{"compound": "OH-terminated SiO2(101) (α-cristobalite, single silanols, 4.9 OH nm⁻²)", "system": "etch step (*O)3Si(CH3) + CF3(g) → (*O)3Si(CH2•) + CHF3(g) (CF3• taking H), in-plane cell area of 1.63 nm²", "method": "HSE06-D3(BJ)//r²SCAN+rVV10 with a CCSD(T) cluster correction", "remark": "not checked against measurements", "E_ads of the reactant (negative if bound) [eV]": -0.19, "ΔE_rxn with reactants and products at infinite separation [eV]": -0.21, "relative energy of the adsorbed product state (separated reactants = 0) [eV]": -0.45, "desorption energy of the gas-phase product [eV]": 0.24}
{"compound": "Si(110) with a single hydrogen atom chemisorbed on each first-layer silicon atom", "system": "etch step (*Si)(*SiH)2Si(NH2) + HCl(g) → (*Si)(*SiH)SiCl(NH2) + *SiH2 (HCl breaking the Si-Si chain bond), in-plane cell area of 1.25 nm²", "method": "HSE06-D3(BJ)//r²SCAN+rVV10", "remark": "not checked against measurements", "E_ads of the reactant (negative if bound) [eV]": -0.43, "ΔE (separated reactants → product) [eV]": 0.86, "energy change on forming the product from the separated reactants at the most favourable site identified [eV]": 0.48}